DFT results

1. elementary step CHC(C)O* + O* → CC(C)O* + OH* on Mo(321): harmonic transition-state theory on rev-vdW-DF2 (remark: this method missed its lab check on barriers) log10 k_fwd (s⁻¹ per site, unit coverages) at 200 °C -5.3, log10 k_fwd (s⁻¹ per site, unit coverages) at 300 °C -2.1, log10 k_fwd (s⁻¹ per site, unit coverages) at 400 °C 0.2, lg(k_rev/s⁻¹) at 300 °C, site-normalised, unit coverages 4.0
2. the reaction Ru(cyclo[C(CHCH3)CHCHCHCHCH])(CH2CHCHCH2)* → Ru(CH2CHCHCH2)* + cyclo[C(CHCH3)CHCHCHCHCH]* on Ru(10-11): harmonic transition-state theory on r²SCAN+rVV10//rev-vdW-DF2 (remark: the same calculation in rev-vdW-DF2 missed its lab check on barriers; a bond is so stretched that an adsorbate may be little more than its pieces; no saddle, and the path may rise further) decadic logarithm of the forward rate coefficient in s⁻¹ at 200 °C 11.8, decadic logarithm of the forward rate coefficient in s⁻¹ at 300 °C 12.0, decadic logarithm of the forward rate coefficient in s⁻¹ at 400 °C 12.1